tetragonal SrMgAu5(100) surface (I-4m2), 10.7-Å-thick slab; HSE06; density of states within about 0.2 eV of the Fermi level: 0.324 states/eV per atom
orthorhombic YCuMnTe3 (Cmcm), sheet, 1L; LDA; density of states within about 0.2 eV of the Fermi level: 0.178 states/eV per atom; spin polarisation near the Fermi level: 24.72 %; largest spin moment on one atom: 4.458 μB
Ti3InN (C2/m), (010) surface, 4.1 Å film; HSE06; density of states within about 0.2 eV of the Fermi level: 0.618 states/eV per atom
monoclinic NbRh(010) surface (P21/m), 9.1-Å-thick slab; HSE06; density of states within about 0.2 eV of the Fermi level: 0.815 states/eV per atom
HfTi2Al4 (I4/mmm), (101) surface, 16.6 Å film; PBEsol; density of states within about 0.2 eV of the Fermi level: 0.863 states/eV per atom
tetragonal VSiSb (P4/nmm); MVS; density of states within about 0.2 eV of the Fermi level: 0.224 states/eV per atom
trigonal V2CoNi2Si4(11-20) surface (P3m1), 7.5-Å-thick slab; r²SCAN; density of states within about 0.2 eV of the Fermi level: 0.458 states/eV per atom; spin polarisation near the Fermi level: 53.70 %; largest spin moment on one atom: 2.553 μB
hexagonal CaAg2In(10-10) surface (P63/mmc), 8.2-Å-thick slab; WC; density of states within about 0.2 eV of the Fermi level: 0.596 states/eV per atom
tetragonal Ti5Pt4Pd(110) surface (P4/mmm), 7.9-Å-thick slab; PBEsol; density of states within about 0.2 eV of the Fermi level: 1.196 states/eV per atom
PdNi (C2/m), (001) surface, 13.0 Å film; PBEsol; density of states within about 0.2 eV of the Fermi level: 1.569 states/eV per atom; spin polarisation near the Fermi level: -75.58 %; largest spin moment on one atom: 0.829 μB
tetragonal YRu2GeSi(100) surface (I4mm), 8.3-Å-thick slab; r2SCAN+rVV10; density of states within about 0.2 eV of the Fermi level: 0.724 states/eV per atom
tetragonal Ti3Sb(101) surface (I4/mcm), 9.3-Å-thick slab; r²SCAN; density of states within about 0.2 eV of the Fermi level: 0.970 states/eV per atom
ScPtGe (Pnma), (001) surface, 7.4 Å film; HSE03; density of states within about 0.2 eV of the Fermi level: 0.399 states/eV per atom
TaW2MoP4 (P-6m2); HISS; density of states within about 0.2 eV of the Fermi level: 0.299 states/eV per atom
orthorhombic MgRuIn2(110) surface (Cmcm), 9.7-Å-thick slab; r²SCAN; density of states within about 0.2 eV of the Fermi level: 0.610 states/eV per atom
tetragonal Pt5Cu(110) surface (P4/mmm), 5.8-Å-thick slab; r²SCAN (remark: doubtful); density of states within about 0.2 eV of the Fermi level: 1.415 states/eV per atom
rhombohedral ScHfP2(10-10) surface (R-3m), 4.2-Å-thick slab; MS0; density of states within about 0.2 eV of the Fermi level: 0.464 states/eV per atom
tetragonal MgIrZn2(100) surface (I4/mmm), 7.6-Å-thick slab; MS-PBEl (remark: doubtful); density of states within about 0.2 eV of the Fermi level: 0.516 states/eV per atom
monoclinic ZrTa5Ru6(001) surface (P2/m), 6.8-Å-thick slab; HISS; density of states within about 0.2 eV of the Fermi level: 0.451 states/eV per atom
AgAl (Fd-3m), (001) surface, 8.0 Å film; MS-PBEl; density of states within about 0.2 eV of the Fermi level: 0.454 states/eV per atom
tetragonal TiMnSb(001) surface (P4/nmm), 12.1-Å-thick slab; r2SCAN+rVV10; density of states within about 0.2 eV of the Fermi level: 0.448 states/eV per atom
rhombohedral PdNi3(10-10) surface (R-3m), 5.2-Å-thick slab; r²SCAN; density of states within about 0.2 eV of the Fermi level: 0.851 states/eV per atom; spin polarisation near the Fermi level: -62.54 %; largest spin moment on one atom: 1.113 μB
rhombohedral LaScSe2(11-20) surface (R-3m), 15.9-Å-thick slab; PBEsol; density of states within about 0.2 eV of the Fermi level: 0.647 states/eV per atom
cubic Fe3As(111) surface (Pm-3m), 6.2-Å-thick slab; PBEsol; density of states within about 0.2 eV of the Fermi level: 0.815 states/eV per atom; spin polarisation near the Fermi level: 5.52 %; largest spin moment on one atom: 2.413 μB; magnetocrystalline anisotropy (positive for an easy axis): 0.055 meV/atom; magnetocrystalline anisotropy per area of the film (positive for an easy axis): 0.471 mJ/m²; orbital moment of the most magnetic element: 0.055 μB